Within r2SCAN+rVV10, monoclinic InCdAgSe3 [Cm, #8] is found to have a magnetic moment of 0.00 μB per atom.

BaZn2O3 [Cmc21] was studied in HSEsol, where its magnetic moment equals 0.00 μB per atom.

hexagonal Nb3BiTe3 [P6_3/m, #176] was studied in r2SCAN+rVV10, where its magnetic moment equals 0.00 μB per atom.

Within DFT (r2SCAN), monoclinic Ti4HfPb5O15 [Cm, #8] is found to have a magnetic moment of 0.00 μB per atom.

triclinic Ti3MgLa2Sr2O12 [P1, #1] was studied in DFT (r2SCAN), where its magnetic moment equals 0.00 μB per atom.

Within hybrid DFT (HSE06), tetragonal CaGeN [P4/nmm, #129] is found to have a magnetic moment of 0.00 μB per atom.

Pd4Zn3Al [I4/mmm] was studied in DFT (r2SCAN), where its magnetic moment equals 0.00 μB per atom.

orthorhombic PtHoSi [Pnma, #62] was studied in DFT (r2SCAN) (remark: 4f moments left out), where its magnetic moment equals 0.00 μB per atom.

Within r2SCAN+rVV10, Ag2Se [P212121] is found to have a magnetic moment of 0.00 μB per atom.

tetragonal CuRh2Ti [P4/mmm, #123] was studied in DFT (r2SCAN), where its magnetic moment equals 0.00 μB per atom.

RhCd8In15Ge8As32 [P1] was studied in r2SCAN+rVV10, where its magnetic moment equals 0.00 μB per atom.

Within DFT (r2SCAN), monoclinic ThCu2Cs2S4 [C2/m, #12] is found to have a magnetic moment of 0.00 μB per atom.

cubic titanium monochloride (TiCl) [Fm-3m, #225] was studied in DFT (r2SCAN), where its magnetic moment equals 0.00 μB per atom.

Within DFT (r2SCAN), cubic Co4TaZr [F-43m, #216] is found to have a magnetic moment of 0.83 μB per atom.

Within DFT (r2SCAN), orthorhombic GaFe5 [Cmmm, #65] is found to have a magnetic moment of 2.19 μB per atom.

Within r2SCAN+rVV10, hexagonal OsNiNb [P6_3/mmc, #194] is found to have a magnetic moment of 0.00 μB per atom.

Within r2SCAN+rVV10, monoclinic Pr2C2I [C2/c, #15] (remark: 4f moments left out) is found to have a magnetic moment of 0.00 μB per atom.

Within HSE06+D3, Cu2CdGeTe3Se [Cm] is found to have a magnetic moment of 0.00 μB per atom.

Within r2SCAN+U, K2NiF4-type VSr2O4 is found to have a magnetic moment of 0.00 μB per atom.

Within DFT (r2SCAN), monoclinic Zr2S3 [C2/m, #12] is found to have a magnetic moment of 0.00 μB per atom.

Zr2CoSi2 [C2/m] was studied in r2SCAN+rVV10, where its magnetic moment equals 0.00 μB per atom.

Within DFT (r2SCAN), PtGa15Sn8O32 [P1] (remark: the magnetic order is undecided) is found to have a magnetic moment of 0.02 μB per atom.

orthorhombic zinc silicon nitride (ZnSiN2) [Pmc2_1, #26] was studied in hybrid DFT (HSE06), where its magnetic moment equals 0.00 μB per atom.

Within DFT (r2SCAN), SrCu9Sn4 [I4/mcm] is found to have a magnetic moment of 0.00 μB per atom.

orthorhombic Al27Cu9As17PSe18 [Pmm2, #25] was studied in r2SCANh, where its magnetic moment equals 0.00 μB per atom.

CoPd7Si8 [P-1] was studied in DFT (r2SCAN), where its magnetic moment equals 0.00 μB per atom.

orthorhombic RhLa [Cmcm, #63] was studied in DFT (r2SCAN), where its magnetic moment equals 0.00 μB per atom.

tetragonal TaHfSi [I4/mmm, #139] was studied in r2SCAN+rVV10, where its magnetic moment equals 0.00 μB per atom.

Within r2SCAN+rVV10, Mg6PdIn3 [P4/mmm] is found to have a magnetic moment of 0.00 μB per atom.

Within hybrid DFT (HSE06), orthorhombic Al2InN3 [Cmc2_1, #36] is found to have a magnetic moment of 0.00 μB per atom.

Within r2SCAN+U, tetragonal V7RuBa24O40 [I-4m2, #119] (remark: the magnetic order is undecided) is found to have a magnetic moment of 0.10 μB per atom.

Within optB86b-vdW, monoclinic Al15InAs16S48 [Cm, #8] is found to have a magnetic moment of 0.00 μB per atom.